{"formula": "gaseous WF5", "case": "name: tungsten pentafluoride", "xc": "ωB97M-V//ωB97X-D3(BJ)", "W 5d contribution to the orbital from which the electron is removed in vertical ionisation [%]": 65, "F 2p contribution to the orbital from which the electron is removed in vertical ionisation [%]": 29, "fraction of the vertically ionized orbital outside the occupied free-atom shells [%]": 6, "root-mean-square orbital radius r_rms of the electron removed by vertical ionization [Å]": 1.3}